First-principles data

| Crystal | Symmetry | System | Functional | Remark | Result |
|---|---|---|---|---|---|
| InGa3Sb4 | P-4m2 | - | r²SCAN | - | cell volume per atom 30.4 Å3/atom |
| Sr4As2ClBr | P2/m | - | HISS | - | calculated smallest valence-to-conduction band gap at the same k-point 2.244 eV |
| Ba4CaTe5 | I4/mmm | +1.6% biaxial strain parallel to (110) | r²SCAN | - | lowest ω_opt(Γ) (< 0 if imaginary) 20.73 cm-1 |
| hexagonal WC | P-6m2 | +3% (11-20) biaxial strain, out-of-plane dimension fixed | r²SCAN | - | average nearest-neighbour interatomic distance 2.238 Å; shortest C–neighbor distance in the first coordination shell 2.238 Å; d_max from C to its first coordination shell 2.262 Å |
| ScAl2N3 | I-4m2 | - | DD-r2SCANH | - | calculated smallest valence-to-conduction band gap at the same k-point 4.157 eV |
| RuNi2AgAl4 | P4/mmm | - | HSE | - | density of states within about 0.2 eV of the Fermi energy 0.372 states/eV per atom |
| MgAg2SiTe4 | I-42m | -3% biaxial strain parallel to (100) | MACE-MPA-0 (machine-learned potential) | - | cell volume per atom 31.6 Å3/atom |
| CaMgIn | P4/nmm | at a pressure of 4 GPa | vdW-DF-cx | - | calculated bandgap 0.00 eV |
| GaSc2In2N5 | C2/m | - | r²SCAN | - | cell volume per atom 11.6 Å3/atom |
| CaS2 | Immm | - | HSE | - | formation energy from the elements -1.38 eV atom⁻¹ |
| RaTiO3 | Pm-3m | - | GGA-PBEsol | without LO-TO splitting | ω_max(Γ) 440 cm-1 |
| B6P | R-3m | at a pressure of 5 GPa | GGA-PBEsol | - | relative change in volume ΔV/V0 -2.309 % |